PBEsol predicts that NbTa3Ru2 (space group Amm2) (remark: doubtful: the cell and its end members may not have kept one structure) has an excess enthalpy over a mechanical mixture of Cmmm NbTa5 and Cmmm NbRu5 of -249.0 meV per atom.